Simulation summary

crystal & symmetry & method & average volume per atom [Å^3/atom] \\
\hline
B3P2S & R-3m & r2SCAN+rVV10 & 12.4 \\
Y2Zn2TaN5 & P1 & r²SCAN & 13.4 \\